Calculated properties

amorphous In-Ga-Zn-O (In:Ga:Zn = 4:2:3), In atom (bonded to 6 O; to 5 O without the defect; 3.93 Å from the defect) at interstitial H (charge -1; as H on metal; nearest metals In at 1.9 Å, Ga at 2.0 Å, Ga at 2.1 Å, Ga at 2.8 Å and Zn at 3.4 Å) by r2SCAN (remark: such values missed their lab check, which had only other elements; a learned potential made the glass; usually not the lowest form at this charge) → ¹¹⁵In quadrupole coupling C_Q (eQV_zz/h) 244 MHz, η_Q 0.60
isolated He⁰–Ti⁰ atom pair, lowest-energy state found, with respect to the isolated atoms by scalar-relativistic Hartree-Fock (remark: not checked against measurements) → interatomic potential at 2 Å 0.871 eV, interatomic potential at 2.2 Å 0.640 eV, interatomic potential at 2.4 Å 0.470 eV
aqueous conversion of [Ag(NH3)(H2O)3]⁺ (roughly tetrahedral, singlet) to [Ag(NH3)(H2O)2]⁺ (T-shaped, singlet), H₂O(l) used to balance the equation by LC-ωPBE-D3(BJ)/SMD//B3LYP-D4 with no outer waters (remark: not checked against measurements) → standard ΔG at 25 °C -11.2 kJ mol⁻¹
amorphous In-Ga-Zn-O (In:Ga:Zn = 1:4:1), O atom (neighbours Ga at 1.82 Å (which has 3 O), Ga at 1.85 Å (4 O), Zn at 2.10 Å (5 O); 3.15 Å from the defect) at an O vacancy (charge +1; the missing O was bonded to 3 Ga; nearest metals Ga at 1.7 Å, Ga at 1.9 Å, Ga at 2.6 Å, Zn at 3.4 Å and Ga at 3.4 Å) by HSE06 on r²SCAN geometries (remark: not checked against measurements; a learned potential made the glass; this form is never the stable one in HSE06) → isotropic hyperfine interaction constant of the ¹⁷O nucleus -15.7 MHz, smallest-magnitude principal value of the ¹⁷O hyperfine tensor -2.0 MHz, principal ¹⁷O HFCC (middle in magnitude) -2.1 MHz, ¹⁷O HFC tensor principal value of greatest magnitude -43.0 MHz
gaseous MeC≡CMe, name: 2-butyne by CCSD(T)//ωB97X-D3(BJ) → VIE 9.83 eV, adiabatic IP 9.52 eV
amorphous SiO2 film surface with an areal OH density of 4.1/nm², reaction WF6 → WF5* + F* at a full inhibitor layer of acetic acid (bound by AcOH + OH* → C2H3O2* + H2O; 3.4 per nm²), 1.45 nm² supercell, gas pressure 10 Pa by transition-state theory on r²SCAN+rVV10 (remark: not checked against measurements; one patch of a glass that a learned potential made; other bonds change too; the product can fall back, so it assumes a further step that takes 1 s; the slab has a lower form; with estimated vibrations) → log10 of the net turnover frequency in s⁻¹ at 250 °C, neglecting competing reactions -11.9, log10 of the net turnover frequency in s⁻¹ at 400 °C, neglecting competing reactions -12.4, log10 of the net turnover frequency in s⁻¹ at 550 °C, neglecting competing reactions -12.8
low-density non-crystalline InGaZnO4 (mass density 5.53 g/cm³), O atom (bonded to 1 In and 3 Zn at 1.94 to 2.12 Å), undefected host, quenched structure no. 7 by LAK on r²SCAN geometries (remark: such values missed their lab check; a learned potential made the glass) → oxygen-17 quadrupolar coupling C_Q 3.14 MHz
CH3CHCHC(CH3)O on Al/Sc-terminated Al3Sc(111) by rev-vdW-DF2 → minimum bond length from adsorbed-species carbon to surface aluminum 2.22 angstrom, minimum bond length from adsorbed-species carbon to surface scandium 2.46 angstrom, minimum bond length from adsorbed-species oxygen to surface aluminum 2.00 angstrom, minimum bond length from adsorbed-species oxygen to surface scandium 2.28 angstrom, maximum C–C bond distance in the adsorbate 1.54 angstrom, adsorbate C–O bond length 1.39 angstrom